Calculated properties

crystal & space group & system & functional & theoretical band gap [eV] \\
\hline
O2 Pb1 Zn1 & P4mm, No. 99 & uniaxially strained by +1.2% along [110] & rev-vdW-DF2 & 1.61 \\